W(110) deposited on N-terminated tungsten carbide-type TaN(10−12) / r2SCAN+rVV10 / interfacial cleavage energy: 3.75 J m-2 / metal–substrate work of adhesion Wa (not exceeding 2σ_metal): 3.75 J m-2 / contact angle (CA): 92 degrees / interfacial spacing d: 1.47 Å
I-42d AgInS2(110) on I-42d ZnSnAs2(110) / r2SCAN+rVV10 (remark: not checked against measurements) / hole barrier from the film into the substrate: -0.70 eV / electron barrier from the substrate into the film: -0.18 eV
HfSi contact to Si(110), with interfacial Ga / r2SCAN / interfacial energy: 1.35 J m-2
Be(10-11) (P6_3/mmc) contact on CuNbO3(110) (C2/m) / r2SCAN+rVV10 with HSE06 band edges (remark: this method failed a lab check: a barrier's change between two metals on one substrate) / φBn: 0.45 eV / φBp: 1.79 eV
CuI(110) (F-43m) with a CuInTe2(110) (I-42d) overlayer / r2SCAN+rVV10 / interfacial separation energy per unit area: 0.68 J m-2 / minimum distance across the interface: 2.50 Å / interface dipole: 0.08 eV
Se in place of Si at the interface of NiSi(001) on Si(001), 1.12×10¹⁴ per cm² / HSE06 (remark: a nearly equal site gives another shift; the contact is strongly strained; an idealized interface; the same calculation in r2SCAN failed its lab check) / energy of the substitutional solute deep inside the Si region, relative to the primary interface site: 2.13 eV / substitutional impurity energy in the third atomic plane of silicon, referenced to the principal interface site: 0.36 eV / energy at the substitutional site in the second Si atomic layer relative to the main interface site: 0.05 eV / relative energy when substituting for Si in the first Si atomic layer (main interface site = 0): 0.00 eV / energy change on moving the impurity from the main interface site to the Si site in the bulk of NiSi: 1.88 eV
RhTe(10-10) (P6_3/mmc) with a TiRu(100) (Pm-3m) overlayer / r2SCAN+rVV10 / work of separation (WoS): 3.46 J m-2 / minimum interfacial distance: 2.41 Å / Φ(film) − Φ(substrate): -0.74 eV
Mo(110) deposited on KBr(110) / r2SCAN+rVV10 (remark: this method failed a lab check: a work of adhesion's change between two substrates) / interfacial cleavage energy: 0.58 J m-2 / metal–substrate work of adhesion Wa (not exceeding 2σ_metal): 0.58 J m-2 / contact angle (CA): 146 degrees
C2/m NbTe2(10-1) on I4/mcm Mo2B(101) / r2SCAN+rVV10 / work of separation (WoS): 1.85 J m-2 / minimum interfacial distance: 2.33 Å / Φ(film) − Φ(substrate): 0.93 eV
Ni3Sn on amorphous ZrO2 / r2SCAN with HSE06 band edges (remark: a learned potential made the glass; doubtful) / φBp: 3.626 eV
PbSn0.5Hf0.5O3–BaSn0.75Hf0.25O3 heterointerface, coherently strained to (001)-oriented PbSn0.5Hf0.5O3 / a dielectric-dependent hybrid+SOC / hole barrier from the first layer into the second layer: 1.025 eV / calculated bandgap of the first layer: 3.609 eV / calculated bandgap of the second layer: 4.735 eV
Al0.25Ga0.75As/GaAs(001) heterostructure with an interfacial As atom replaced by N, 0.78×10¹⁴/cm² / r2SCAN / segregation energy E_seg from the GaAs interior: -0.35 eV / segregation energy E_seg from the Al0.25Ga0.75As interior: 0.00 eV / band offset shift (Al0.25Ga0.75As − GaAs): 0.02 eV
In0.75Ga0.25As0.5625Sb0.4375–Al0.875In0.125Sb heterointerface, coherently strained to (001)-oriented GaSb / HSE06+SOC / electron barrier from the first layer into the second layer: 1.111 eV / hole barrier from the first layer into the second layer: 0.071 eV / calculated bandgap of the first layer: 0.170 eV / calculated bandgap of the second layer: 1.352 eV
BiO2(100) (C2/c) deposited on InGa3N4(010) (Cm) [wurtzite (11-20)] / r2SCAN+rVV10 with HSE06 band edges / hole barrier from the film into the substrate: -1.46 eV / electron barrier from the substrate into the film: -1.34 eV
GeAsSe(001) (Pnna) deposited on MgCN2(01-12) (R-3m) / r2SCAN+rVV10 with HSE06 band edges / hole barrier from the film into the substrate: 0.22 eV / electron barrier from the substrate into the film: -2.53 eV
monolayer GeS on TaC(100) / r2SCAN+rVV10 / work of separation without relaxation: 0.899 J m-2 / height of the monolayer above the substrate surface: 2.804 Å / work function Φ of the contact: 3.608 eV / ΔE_vac on adding the sheet: 0.185 eV
La0.5Bi0.5Ga0.25In0.75O3–Ba0.5Pb0.5Zr0.75Ti0.25O3 heterointerface, coherently strained to (001)-oriented La0.5Bi0.5Ga0.25In0.75O3 / a dielectric-dependent hybrid+SOC / hole barrier from the first layer into the second layer: 0.113 eV / calculated bandgap of the first layer: 3.896 eV / calculated bandgap of the second layer: 3.561 eV
SiS2(100) (Ibam) deposited on MgF2(101) (P4_2/mnm) / r2SCAN+rVV10 with HSE06 band edges / hole barrier from the film into the substrate: 3.31 eV / electron barrier from the substrate into the film: -2.44 eV
interstitial Cl at the GaAs/Ge(001) interface, 1.55×10¹⁴/cm² / r2SCAN (remark: another sort of site lies lower) / E(impurity at interface) − E(impurity in bulk Ge): -0.19 eV
P63/mmc Ru(0001) on R-3m MgAl2Se4(0001) / r2SCAN+rVV10 with HSE06 band edges (remark: this method failed a lab check: a barrier's change between two metals on one substrate) / φBn: 0.26 eV / φBp: 1.70 eV
Ca(001) deposited on LaScO3(001) / r2SCAN+rVV10 with HSE06 band edges / φBn: 1.36 eV
Fm-3m SrS(100) on Cmcm InPO4(112) / r2SCAN+rVV10 with HSE06 band edges / hole barrier from the film into the substrate: 1.95 eV / electron barrier from the substrate into the film: 0.84 eV
Pm-3m LuPd(110) on P-3m1 CaZn2P2(0001) / r2SCAN+rVV10 / minimum interfacial distance: 2.50 Å / interface dipole: -0.61 eV
CdZnTe2(001) (P-4m2) [zincblende (100)] with a Ca2AsI(10-14) (R-3m) overlayer / r2SCAN+rVV10 / work of separation (WoS): 0.89 J m-2 / minimum interfacial distance: 2.44 Å / interface dipole: -1.26 eV
IrF3(01-12) (R-3c) with a Pd(111) (Fm-3m) overlayer / r2SCAN+rVV10 (remark: this method failed a lab check: work of separation) / work of separation (WoS): 1.37 J m-2
Ti3SiC2(0001)/4H-SiC(0001) contact with Ni replacing Ti at the interface, 3.05×10¹⁴/cm² / r2SCAN (remark: an idealized interface; this method failed its lab check on Si and Ge) / segregation energy E_seg from the Ti3SiC2 interior: 0.19 eV / change in electron barrier height upon doping: -0.08 eV
Cmcm TiSi2(010) on I-42m Zr3GeO8(001) / r2SCAN+rVV10 with HSE06 band edges (remark: this method failed a lab check: a barrier's change between two metals on one substrate) / φBn: 0.91 eV / φBp: 4.80 eV
Ca3VN3(010) (Cmcm) with a Ga2O3(0001) (R-3c) overlayer / r2SCAN+rVV10 / work of separation (WoS): 2.46 J m-2 / minimum interfacial distance: 1.94 Å / interface dipole: 1.76 eV
GdInO3(10-10) (P6_3cm) deposited on BaAu2P4(011) (Fddd) / r2SCAN+rVV10 with HSE06 band edges (remark: 4f levels left out) / hole barrier from the film into the substrate: -2.73 eV / electron barrier from the substrate into the film: 0.04 eV
AlN/GaN on Al0.5Ga0.5N(0001) / HSE06+SOC (remark: this method failed a lab check: barrier for holes) / hole barrier from the first layer into the second layer: -0.691 eV [measured: the interface of GaN with AlN: valence band offset = 0.57 eV (in size, XPS)]
Ga0.6875Al0.3125Sb–AlSb heterointerface, coherently strained to (110)-oriented GaSb / HSE06+SOC / electron barrier from the first layer into the second layer: 0.158 eV / hole barrier from the first layer into the second layer: 0.292 eV / calculated bandgap of the first layer: 0.983 eV / calculated bandgap of the second layer: 1.433 eV
BaZnOS(110) (Cmcm) with a BeO(10-10) (P6_3mc) overlayer / r2SCAN+rVV10 / work of separation (WoS): 1.27 J m-2 / minimum interfacial distance: 1.59 Å / interface dipole: -0.13 eV